DFT (r2SCAN) gives orthorhombic Ba₂SiGe (Amm2) (remark: doubtful) an electrical resistivity at 300 K of 79.8 micro-ohm cm.
DFT (r2SCAN) gives Heusler Ru₂MnGa (remark: not the ground state) a volume of 13.2 A^3/atom.
MACE-MPA-0 (machine-learned potential) gives rhombohedral LiIrTe₂ (R3̄m) a volume of 23.7 A^3/atom.
hybrid DFT (HSE06) predicts that RhCu2In (P4/mmm) (+2.4% uniaxial strain along [001]) has a theoretical band gap of 0.00 eV.